Simulation summary

r2SCAN meta-GGA predicts that CuAl2-type In2Cu (I4/mcm) (+3% shear strain between [001] and [100]) has a lowest optical phonon at the zone centre (negative if imaginary) of 69.06 cm⁻¹. r2SCAN meta-GGA predicts that tetragonal MgMnCo<sub>2</sub> (P4/mmm, No. 123) (ε<sub>biax</sub> = -2.25% in the (001) plane) has a strain normal to the (001) plane of 2.363 %. DFT (PBEsol) gives cubic Rb<sub>2</sub>AuBr (Fm-3m, No. 225) (lattice fixed to that of Cs<sub>2</sub>AuBr) a mean distance to the nearest neighbour of 3.655 Å and a mean distance from the Rb site to its 8 nearest neighbours of 3.655 Å. MACE-MPA-0 (machine-learned potential) gives rhombohedral Ba<sub>3</sub>In<sub>4</sub>O<sub>9</sub> (R-3, No. 148) (remark: without LO-TO splitting) a highest zone-center phonon frequency of 617 cm-1. HSE06+D3(BJ) gives BiSbTe3 (P2/m) a computed band gap of 0.38 eV. DFT (PBEsol) predicts that rhombohedral Ni<sub>3</sub>C (R-3c, No. 167) (under uniaxial strain of +2% in the [11-20] direction, other dimensions fixed) (remark: without LO-TO splitting) has a highest zone-center phonon frequency of 700 cm-1. r2SCAN meta-GGA predicts that triclinic KVOBr<sub>3</sub>Cl (P1, No. 1) (ε<sub>biax</sub> = +0.75% in the (001) plane) (remark: doubtful) has a static dielectric constant of 7.0. r2SCAN meta-GGA predicts that tetragonal Mg<sub>3</sub>Cu<sub>2</sub>In (P4/mmm, No. 123) (remark: doubtful: the k-mesh, or the interpolation on it, may be too coarse; without LO-TO splitting) has a highest zone-center phonon frequency of 262 cm-1. DFT (PBEsol) predicts that monoclinic Ba<sub>2</sub>InSi<sub>3</sub> (Cm, No. 8) has a computed band gap of 0.00 eV. MACE-MPA-0 (machine-learned potential) gives trigonal Ta<sub>5</sub>VC<sub>3</sub> (P3m1, No. 156) a lowest optical phonon at the zone centre (negative if imaginary) of 49.97 cm⁻¹. GAM predicts that tetragonal CsBe<sub>4</sub>P<sub>3</sub> (P4/mmm, No. 123) (remark: without LO-TO splitting) has a highest zone-center phonon frequency of 619 cm-1. HSE06 hybrid DFT gives orthorhombic InGa<sub>3</sub>P<sub>3</sub>As (Amm2, No. 38) (-0.5% [001] uniaxial strain) a computed smallest direct gap of 1.740 eV, an energy relative to the unstrained cell of 0.152 meV/atom and a uniaxial stress, positive in tension of -0.435 GPa. DFT (PBEsol) predicts that MnNiIrPt (Pmmm) has a bulk modulus of 263 GPa. DFT (PBEsol) gives orthorhombic SrGeSn<sub>2</sub>O<sub>6</sub> (Imm2, No. 44) (remark: doubtful: this method may have relaxed the cell to another structure than the given one) a volume of 13.0 Å³/atom. PET-MAD-S 1.6 (machine-learned potential) gives cubic AgPtSb (F-43m, No. 216) a bulk modulus of 129 GPa. DFT (PBEsol) predicts that rhombohedral LuScB<sub>2</sub>O<sub>6</sub> (R-3, No. 148) (+0.5% [0001] uniaxial strain) has an energy relative to the unstrained cell of 0.108 meV/atom and a uniaxial stress, positive in tension of 0.657 GPa.